Calculated properties

Calculations on V_{O}^0 (next to 1 Ti) in BaTiO3 (Amm2) (30-atom cell, from the pure elements) with DFT-PBE yield a ΔE_f of 5.3 eV.
With LAK, we obtain for an isolated sheet of rhombohedral MoS2 (3 layers) a calculated smallest direct gap of 1.743 eV.
With DFT (LDA), we obtain for ordered MoSe0.5S1.5 (Cm) an excess enthalpy over a mechanical mixture of R3m MoS2 and R3m MoSe2 of 3.208 meV per atom.
With DFT-PBEsol, we obtain for Se_{Cl} in K2O6BrCl (R3m) (1 in 4) a net spin magnetisation per cell of 1 μ_B and a largest on-site spin moment of 0.161 μ_B.
Calculations on the (11-20) facet of N-phase NaNbO3 (5.5 Å film) with DFT-r2SCAN yield an ionisation energy of 6.1 eV.
With rev-vdW-DF2, we obtain for an isolated sheet of orthorhombic SnSe (Pnma) (4 layers) a mean nearest-neighbour distance of 2.762 angstrom, a separation of the outermost nuclei along the surface normal of 20.43 angstrom and an average spacing between adjacent layers of 5.835 angstrom.
Calculations on the (100) facet of SrZnNF (P4/nmm) (7.3 Å film) with DFT-PBEsol yield a mean nearest-neighbour distance of 2.154 angstrom, a film thickness (nucleus to nucleus) of 7.543 angstrom and a minimum nearest-neighbour distance of 1.863 angstrom.
Calculations on the (001) surface of orthorhombic MnP (Pnma) (5.9 Å film) with CHGNet 0.3.0 (machine-learned potential) yield an E_surf of 1.0 J m⁻².